Relaxed structures from a DFT study of Cu(CH3CH(CH2)CH3) adsorbed on Al/Cu-terminated θ-CuAl2(101)

They can include metastable forms and reference structures, such as a clean host or a free molecule. Learned potentials proposed many of the starting structures, and made any amorphous part.

A slab (Al48C4Cu25H9), relaxed in rev-vdW-DF2 with the first 30 atoms held:
86
Lattice="12.0884 0 0 -3.0221 11.6434 0 0 0 25" pbc="T T F"
Al 3.979 2.763 6
Al 10.023 2.763 6
Al 0.957 6.644 6
Al 7.001 6.644 6
Al -2.065 10.525 6
Al 3.979 10.525 6
Cu 0 1.254 6.348
Cu 6.044 1.254 6.348
Cu 3.022 5.135 6.348
Cu 9.066 5.135 6.348
Cu 0 9.016 6.348
Cu 6.044 9.016 6.348
Al 0.957 3.626 6.696
Al 7.001 3.626 6.696
Al 3.979 7.507 6.696
Al 10.023 7.507 6.696
Al 0.957 11.388 6.696
Al 7.001 11.388 6.696
Al 2.065 1.235 7.896
Al 8.11 1.235 7.896
Al -0.957 5.116 7.896
Al 5.088 5.116 7.896
Al 2.065 8.997 7.896
Al 8.11 8.997 7.896
Cu 3.022 3.607 8.244
Cu 9.066 3.607 8.244
Cu 0 7.488 8.244
Cu 6.044 7.488 8.244
Cu 3.022 11.369 8.244
Cu 9.066 11.369 8.244
Al 5.051 2.073 8.607
Al 11.134 2.082 8.631
Al 2.049 5.968 8.594
Al 8.085 5.957 8.595
Al -0.983 9.831 8.581
Al 5.066 9.839 8.589
Al 0.983 11.307 9.708
Al 0.961 3.605 9.755
Al 7.008 3.57 9.782
Al 4.004 7.432 9.787
Al 10.03 7.453 9.753
Al 7.005 11.319 9.762
Cu 9.048 2.039 10.141
Cu -0.021 5.94 10.13
Cu 3.014 9.786 10.143
Cu 2.981 2.073 10.215
Cu 6.038 5.929 10.163
Cu 9.05 9.808 10.153
Al 4.036 4.439 10.322
Al 0.962 0.487 10.527
Al 7.019 0.474 10.514
Al 9.972 4.419 10.472
Al 0.984 8.239 10.495
Al 6.999 8.265 10.504
Al 5.074 1.986 11.63
Al -0.998 9.692 11.634
Al 11.04 2.029 11.683
Al 1.958 5.857 11.73
Al 8.034 5.889 11.681
Al 5.036 9.757 11.655
Cu 3.087 0.324 11.923
Cu 9.089 0.421 12.038
Cu -0.105 4.34 11.971
Cu 3.055 8.151 12.033
Cu 9.063 8.187 12.037
Cu 6.075 4.293 12.095
Al 1.557 2.563 12.344
Al 1.678 10.211 12.343
Al 7.688 10.267 12.344
Al 7.741 2.513 12.351
Al 4.663 6.344 12.393
Al -1.378 6.423 12.352
Cu 3.611 4.01 12.629
H 0.89 0.434 14.23
C 2.317 2.822 14.244
H 3.344 0.924 14.343
H 3.186 3.523 14.425
H 1.486 3.359 14.739
C 2.648 1.511 14.98
C 1.387 0.67 15.188
H -1.399 11.358 15.68
H 0.658 1.208 15.818
H 4.291 2.339 16.157
C 3.357 1.777 16.31
H 3.607 0.835 16.822
H 2.712 2.367 16.982

A slab (Al48C4Cu25H9), relaxed in rev-vdW-DF2 with the first 30 atoms held:
86
Lattice="12.0884 0 0 -3.0221 11.6434 0 0 0 25" pbc="T T F"
Al 3.979 2.763 6
Al 10.023 2.763 6
Al 0.957 6.644 6
Al 7.001 6.644 6
Al -2.065 10.525 6
Al 3.979 10.525 6
Cu 0 1.254 6.348
Cu 6.044 1.254 6.348
Cu 3.022 5.135 6.348
Cu 9.066 5.135 6.348
Cu 0 9.016 6.348
Cu 6.044 9.016 6.348
Al 0.957 3.626 6.696
Al 7.001 3.626 6.696
Al 3.979 7.507 6.696
Al 10.023 7.507 6.696
Al 0.957 11.388 6.696
Al 7.001 11.388 6.696
Al 2.065 1.235 7.896
Al 8.11 1.235 7.896
Al -0.957 5.116 7.896
Al 5.088 5.116 7.896
Al 2.065 8.997 7.896
Al 8.11 8.997 7.896
Cu 3.022 3.607 8.244
Cu 9.066 3.607 8.244
Cu 0 7.488 8.244
Cu 6.044 7.488 8.244
Cu 3.022 11.369 8.244
Cu 9.066 11.369 8.244
Al 5.062 2.078 8.593
Al 11.118 2.09 8.595
Al 2.045 5.961 8.59
Al 8.082 5.952 8.581
Al -0.985 9.839 8.604
Al 5.085 9.838 8.63
Al 10.045 7.427 9.708
Al 7.001 11.37 9.736
Al 0.979 3.554 9.786
Al 7.007 3.573 9.753
Al 3.985 7.439 9.763
Al 0.967 11.335 9.781
Cu 9.045 2.061 10.132
Cu -0.009 5.913 10.148
Cu 6.028 5.927 10.149
Cu 3.01 9.805 10.147
Cu 3.013 2.048 10.159
Cu 9.032 9.823 10.189
Al 1.008 0.539 10.357
Al 6.962 0.529 10.48
Al 3.977 4.385 10.507
Al 10.041 4.37 10.502
Al 0.98 8.242 10.513
Al 6.999 8.263 10.532
Al 8.059 5.83 11.643
Al -0.976 9.749 11.635
Al 5.018 2.007 11.672
Al 11.038 1.982 11.711
Al 2.02 5.882 11.657
Al 5.037 9.793 11.695
Cu 9.114 8.107 11.93
Cu 8.979 0.46 11.98
Cu 0.028 4.284 12.035
Cu 6.043 4.306 12.035
Cu 3.057 8.192 12.041
Cu 3.058 0.417 12.09
Al -1.35 6.358 12.346
Al 4.683 6.399 12.342
Al 7.708 10.43 12.314
Al 1.656 2.485 12.382
Al 7.69 2.541 12.354
Al 1.701 10.284 12.351
Cu 0.63 0.168 12.727
C 8.554 10.606 14.239
H 8.486 9.501 14.349
H -2.476 10.771 14.551
H 11.336 1.693 14.746
H 6.629 11.495 14.713
C 7.601 11.322 15.219
C 11.17 1.046 15.624
H 0.048 0.941 16.147
H 6.898 9.478 16.159
H 10.472 1.567 16.295
C 7.335 10.446 16.447
H 8.271 10.246 16.993
H 6.636 10.94 17.14

A slab (Al48C4Cu25H9), relaxed in rev-vdW-DF2 with the first 30 atoms held:
86
Lattice="12.0884 0 0 -3.0221 11.6434 0 0 0 25" pbc="T T F"
Al 3.979 2.763 6
Al 10.023 2.763 6
Al 0.957 6.644 6
Al 7.001 6.644 6
Al -2.065 10.525 6
Al 3.979 10.525 6
Cu 0 1.254 6.348
Cu 6.044 1.254 6.348
Cu 3.022 5.135 6.348
Cu 9.066 5.135 6.348
Cu 0 9.016 6.348
Cu 6.044 9.016 6.348
Al 0.957 3.626 6.696
Al 7.001 3.626 6.696
Al 3.979 7.507 6.696
Al 10.023 7.507 6.696
Al 0.957 11.388 6.696
Al 7.001 11.388 6.696
Al 2.065 1.235 7.896
Al 8.11 1.235 7.896
Al -0.957 5.116 7.896
Al 5.088 5.116 7.896
Al 2.065 8.997 7.896
Al 8.11 8.997 7.896
Cu 3.022 3.607 8.244
Cu 9.066 3.607 8.244
Cu 0 7.488 8.244
Cu 6.044 7.488 8.244
Cu 3.022 11.369 8.244
Cu 9.066 11.369 8.244
Al 5.062 2.07 8.581
Al 11.11 2.078 8.591
Al 2.068 5.964 8.629
Al 8.075 5.954 8.605
Al -0.981 9.839 8.594
Al 5.074 9.851 8.595
Al 7.025 3.547 9.71
Al 0.962 3.557 9.763
Al 3.985 7.487 9.751
Al 10.031 7.452 9.78
Al 0.965 11.334 9.753
Al 7.024 11.315 9.792
Cu 9.055 2.027 10.148
Cu -0.018 5.921 10.141
Cu 3.004 9.822 10.131
Cu 3.005 2.043 10.15
Cu 6.005 5.951 10.209
Cu 9.06 9.812 10.163
Al 7.06 8.318 10.322
Al 0.953 0.503 10.507
Al 7.024 0.482 10.502
Al 3.985 4.364 10.521
Al 10.045 4.355 10.512
Al 0.911 8.299 10.473
Al 5.04 1.936 11.643
Al 8.096 5.861 11.626
Al 11.082 1.998 11.657
Al 1.98 5.908 11.676
Al 4.98 9.741 11.735
Al -1.031 9.768 11.679
Cu 6.098 4.211 11.933
Cu 3.019 0.423 12.036
Cu 9.096 0.396 12.038
Cu 0.026 4.304 12.039
Cu 2.926 8.218 11.971
Cu 9.096 8.174 12.089
Al 1.653 2.511 12.345
Al 4.586 6.43 12.336
Al 7.721 2.465 12.35
Al -1.326 6.395 12.351
Al 7.681 10.225 12.398
Al 1.644 10.301 12.352
Cu 6.631 7.897 12.628
C 5.412 6.635 14.215
H 6.439 7.095 14.341
H 5.63 5.594 14.527
H 3.976 8.186 14.672
H 2.776 5.988 14.763
C 4.45 7.332 15.198
C 3.339 6.375 15.629
H 5.972 8.614 16.099
H 3.759 5.51 16.168
H 2.621 6.876 16.295
C 5.201 7.891 16.41
H 5.699 7.081 16.968
H 4.513 8.405 17.098

A slab (Al48C4Cu25H9), relaxed in rev-vdW-DF2 with the first 30 atoms held:
86
Lattice="12.0884 0 0 -3.0221 11.6434 0 0 0 25" pbc="T T F"
Al 3.979 2.763 6
Al 10.023 2.763 6
Al 0.957 6.644 6
Al 7.001 6.644 6
Al -2.065 10.525 6
Al 3.979 10.525 6
Cu 0 1.254 6.348
Cu 6.044 1.254 6.348
Cu 3.022 5.135 6.348
Cu 9.066 5.135 6.348
Cu 0 9.016 6.348
Cu 6.044 9.016 6.348
Al 0.957 3.626 6.696
Al 7.001 3.626 6.696
Al 3.979 7.507 6.696
Al 10.023 7.507 6.696
Al 0.957 11.388 6.696
Al 7.001 11.388 6.696
Al 2.065 1.235 7.896
Al 8.11 1.235 7.896
Al -0.957 5.116 7.896
Al 5.088 5.116 7.896
Al 2.065 8.997 7.896
Al 8.11 8.997 7.896
Cu 3.022 3.607 8.244
Cu 9.066 3.607 8.244
Cu 0 7.488 8.244
Cu 6.044 7.488 8.244
Cu 3.022 11.369 8.244
Cu 9.066 11.369 8.244
Al 5.051 2.073 8.604
Al 11.133 2.083 8.627
Al 2.051 5.969 8.596
Al 8.085 5.958 8.595
Al -0.983 9.832 8.581
Al 5.065 9.839 8.591
Al 0.982 11.308 9.709
Al 0.962 3.606 9.751
Al 7.008 3.571 9.78
Al 4.002 7.433 9.792
Al 10.033 7.45 9.754
Al 7.006 11.318 9.763
Cu 9.047 2.039 10.14
Cu -0.016 5.938 10.133
Cu 3.011 9.788 10.148
Cu 2.982 2.07 10.21
Cu 6.038 5.929 10.164
Cu 9.049 9.803 10.15
Al 4.035 4.439 10.321
Al 0.964 0.48 10.519
Al 7.023 0.472 10.512
Al 9.981 4.416 10.473
Al 0.982 8.24 10.502
Al 6.998 8.263 10.507
Al 5.075 1.982 11.621
Al -1.003 9.694 11.641
Al 11.044 2.025 11.671
Al 8.036 5.883 11.679
Al 5.038 9.757 11.657
Al 1.952 5.857 11.752
Cu 3.081 0.324 11.93
Cu 9.092 0.421 12.038
Cu -0.093 4.334 11.978
Cu 3.053 8.155 12.039
Cu 9.064 8.182 12.036
Cu 6.072 4.292 12.091
Al 1.556 2.538 12.333
Al 7.695 10.27 12.345
Al 7.74 2.513 12.351
Al 4.658 6.342 12.401
Al -1.376 6.417 12.355
Al 1.678 10.22 12.353
Cu 3.603 4.018 12.626
C 2.395 2.651 14.207
H 3.376 3.201 14.338
H 2.706 1.619 14.461
H -0.221 1.855 14.665
H 0.899 4.093 14.81
C 1.403 3.208 15.247
C 0.33 2.166 15.568
H 0.786 1.263 16.007
H -0.405 2.56 16.285
H 2.872 4.438 16.296
C 2.128 3.658 16.519
H 2.654 2.81 16.987
H 1.42 4.067 17.255

A slab (Al48C4Cu25H9), relaxed in rev-vdW-DF2 with the first 30 atoms held:
86
Lattice="12.0884 0 0 -3.0221 11.6434 0 0 0 25" pbc="T T F"
Al 3.979 2.763 6
Al 10.023 2.763 6
Al 0.957 6.644 6
Al 7.001 6.644 6
Al -2.065 10.525 6
Al 3.979 10.525 6
Cu 0 1.254 6.348
Cu 6.044 1.254 6.348
Cu 3.022 5.135 6.348
Cu 9.066 5.135 6.348
Cu 0 9.016 6.348
Cu 6.044 9.016 6.348
Al 0.957 3.626 6.696
Al 7.001 3.626 6.696
Al 3.979 7.507 6.696
Al 10.023 7.507 6.696
Al 0.957 11.388 6.696
Al 7.001 11.388 6.696
Al 2.065 1.235 7.896
Al 8.11 1.235 7.896
Al -0.957 5.116 7.896
Al 5.088 5.116 7.896
Al 2.065 8.997 7.896
Al 8.11 8.997 7.896
Cu 3.022 3.607 8.244
Cu 9.066 3.607 8.244
Cu 0 7.488 8.244
Cu 6.044 7.488 8.244
Cu 3.022 11.369 8.244
Cu 9.066 11.369 8.244
Al 5.055 2.075 8.606
Al 11.134 2.082 8.635
Al 2.049 5.966 8.593
Al 8.085 5.957 8.595
Al -0.983 9.831 8.581
Al 5.069 9.841 8.59
Al 0.979 11.311 9.711
Al 0.968 3.597 9.761
Al 7.01 3.572 9.784
Al 4.001 7.435 9.781
Al 10.03 7.452 9.755
Al 7.005 11.321 9.763
Cu 9.05 2.041 10.145
Cu -0.022 5.939 10.129
Cu 3.016 9.792 10.141
Cu 2.987 2.064 10.2
Cu 6.037 5.929 10.161
Cu 9.048 9.806 10.15
Al 4.035 4.43 10.336
Al 0.956 0.491 10.527
Al 7.015 0.482 10.518
Al 9.974 4.415 10.474
Al 0.98 8.247 10.49
Al 7 8.265 10.506
Al 5.062 1.995 11.639
Al -1.001 9.698 11.628
Al 11.06 2.028 11.684
Al 1.975 5.875 11.692
Al 8.036 5.887 11.679
Al 5.041 9.763 11.653
Cu 3.063 0.343 11.937
Cu 9.092 0.426 12.04
Cu -0.088 4.332 11.962
Cu 3.054 8.166 12.031
Cu 9.066 8.185 12.037
Cu 6.068 4.298 12.099
Al 1.668 10.224 12.325
Al 7.699 10.277 12.344
Al 7.738 2.517 12.353
Al 1.612 2.561 12.363
Al -1.38 6.411 12.352
Al 4.679 6.372 12.382
Cu 3.614 4.056 12.669
H 1.582 0.326 14.261
C 2.197 3.111 14.304
H 4.101 0.988 14.397
H 1.256 3.651 14.518
H 2.966 3.912 14.495
C 1.427 0.866 15.216
H 0.388 1.234 15.228
C 3.871 1.495 15.35
C 2.434 2.008 15.355
H 4.595 2.315 15.477
H 1.539 0.131 16.027
H 4.032 0.764 16.157
H 2.257 2.482 16.341

A slab (Al48C4Cu25H9), relaxed in rev-vdW-DF2 with the first 30 atoms held:
86
Lattice="12.0884 0 0 -3.0221 11.6434 0 0 0 25" pbc="T T F"
Al 3.979 2.763 6
Al 10.023 2.763 6
Al 0.957 6.644 6
Al 7.001 6.644 6
Al -2.065 10.525 6
Al 3.979 10.525 6
Cu 0 1.254 6.348
Cu 6.044 1.254 6.348
Cu 3.022 5.135 6.348
Cu 9.066 5.135 6.348
Cu 0 9.016 6.348
Cu 6.044 9.016 6.348
Al 0.957 3.626 6.696
Al 7.001 3.626 6.696
Al 3.979 7.507 6.696
Al 10.023 7.507 6.696
Al 0.957 11.388 6.696
Al 7.001 11.388 6.696
Al 2.065 1.235 7.896
Al 8.11 1.235 7.896
Al -0.957 5.116 7.896
Al 5.088 5.116 7.896
Al 2.065 8.997 7.896
Al 8.11 8.997 7.896
Cu 3.022 3.607 8.244
Cu 9.066 3.607 8.244
Cu 0 7.488 8.244
Cu 6.044 7.488 8.244
Cu 3.022 11.369 8.244
Cu 9.066 11.369 8.244
Al 5.066 2.078 8.591
Al 11.106 2.07 8.581
Al 2.03 5.954 8.605
Al 8.112 5.964 8.629
Al 5.063 9.839 8.594
Al -0.971 9.85 8.595
Al 0.982 3.547 9.71
Al 7.006 3.556 9.763
Al 3.987 7.452 9.78
Al 10.029 7.486 9.752
Al 0.98 11.314 9.792
Al 7.009 11.333 9.754
Cu 3.011 2.027 10.148
Cu 6.026 5.921 10.141
Cu 9.049 9.821 10.132
Cu 9.049 2.042 10.15
Cu -0.039 5.951 10.209
Cu 3.016 9.811 10.163
Al 1.015 8.318 10.322
Al 0.98 0.481 10.502
Al 6.998 0.502 10.507
Al 4.001 4.355 10.512
Al 10.029 4.364 10.521
Al 6.956 8.298 10.473
Al 11.084 1.934 11.642
Al 2.052 5.861 11.624
Al 5.038 1.997 11.657
Al 8.024 5.908 11.676
Al -1.065 9.74 11.739
Al 5.014 9.767 11.679
Cu 0.055 4.209 11.932
Cu 3.052 0.395 12.038
Cu 9.063 0.422 12.036
Cu 6.071 4.304 12.039
Cu 8.971 8.217 11.973
Cu 3.052 8.174 12.089
Al 7.697 2.51 12.345
Al -1.458 6.429 12.337
Al 1.677 2.463 12.351
Al 4.718 6.395 12.351
Al 1.637 10.224 12.398
Al 7.689 10.3 12.353
Cu 0.586 7.897 12.628
C -0.624 6.614 14.214
H 0.393 7.095 14.341
H -0.383 5.574 14.51
H -2.083 8.133 14.704
H 8.842 5.913 14.755
C -1.594 7.277 15.212
C 9.401 6.292 15.627
H 9.837 5.424 16.148
H -0.09 8.563 16.137
H 8.676 6.769 16.304
C -0.849 7.822 16.433
H -0.337 7.008 16.973
H -1.543 8.31 17.134
